crystal  case  theory  remark  result
a-HfO₂ with an OH site density of 6.7 sites/nm²  reaction [C6H5O3P]H* + HfCl4 → [C6H5O3P]HfCl3* + HCl at a full inhibitor layer of phenylphosphonic acid (bound by PhPO3H2 + OH* → PC6H5O3* + H* + H2O; 3.3 per nm²), less one molecule per cell,, A = 1.19 nm² per cell  r2SCAN+rVV10  one patch of a glass that a learned potential made  reacting H-Cl distance at the transition state 1.43 Å; reacting Hf-O distance at the transition state 2.22 Å; reacting O-H distance at the transition state 1.41 Å; reacting Hf-Cl distance at the transition state 2.77 Å
clean TiN (100) facet  Co(CO)3(NO) adsorbed on a full inhibitor layer of aniline (bound by aniline → C6H6N* + ½ H2; 4.5 per nm²), less one molecule per cell,, A = 1.78 nm² per cell  transition-state theory on r2SCAN+rVV10  not checked against measurements; it binds more strongly between the inhibitors; rates may be too high at low temperature; with estimated vibrations  Arrhenius activation energy of molecular desorption (250 °C) 0.42 eV; log10 of the prefactor of molecular desorption in s⁻¹ (250 °C) 16.8; log10 of the rate constant of molecular desorption in s⁻¹ (150 °C) 11.7; log10 of the rate constant of molecular desorption in s⁻¹ (250 °C) 12.7
a-SiO₂ with an OH site density of 4.1 sites/nm²  reaction O-[C5H10F3Si]* + MoO2Cl2 → O-MoOCl2(O[C5H10F3Si])* at a full inhibitor layer of (dimethylamino)dimethyl(3,3,3-trifluoropropyl)silane (bound by SiMe2(C2H4CF3)(NMe2) + H* → SiC5H10F3* + C2H7N; 2.1 per nm²), less one molecule per cell,, A = 1.45 nm² per cell  HSE06-D3(BJ)//r2SCAN+rVV10  not checked against measurements; one patch of a glass that a learned potential made; the slab has a lower form  transition-state energy (relative to the separated reactants) 0.85 eV; activation barrier (from the adsorbed state) 1.72 eV; reaction energy (from the separated reactants to the adsorbed products) -0.68 eV